DFT results

rev-vdW-DF2 gives TaCs₂Cl₆ (Fm3̄m) a reaction energy for hydrolysis to HCl of -0.69 eV per H₂O. r2SCAN gives double perovskite caesium sodium bismuth chloride (anion: Cl, start: crystal) a reaction energy for hydrolysis to HCl of 1.21 eV per H₂O. r²SCAN+rVV10 gives GdNaK₂Cl₆ (I4/m) (remark: the crystal is unstable) a reaction energy for hydrolysis to HCl of 0.00 eV per H₂O. r²SCAN+rVV10 gives zirconium(III) chloride (Pmmn) (anion: Cl) a reaction energy for hydrolysis to HCl of -1.37 eV per H₂O. r²SCAN+rVV10 gives ZrCCl8 (P-1) (anion: Cl) a reaction energy for hydrolysis to HCl of -0.98 eV per H₂O. r²SCAN+rVV10 predicts that GdNa₃Cl₆ (R3̄) (remark: the crystal is unstable) has a reaction energy for hydrolysis to HCl of -0.20 eV per H₂O. r²SCAN+rVV10 gives CsScCl3 (P63/mmc) a reaction energy for hydrolysis to HCl of -2.69 eV per H₂O. r²SCAN+rVV10 predicts that GdLiRb₂Cl₆ (Fm3̄m) (remark: the crystal is unstable) has a reaction energy for hydrolysis to HCl of 0.06 eV per H₂O. rev-vdW-DF2 predicts that K2Ta3Cl9 (C2/m) has a reaction energy for hydrolysis to HCl of -0.71 eV per H₂O. r²SCAN+rVV10 predicts that gadolinium trichloride (P6₃/m) has a reaction energy for hydrolysis to HCl of -0.07 eV per H₂O.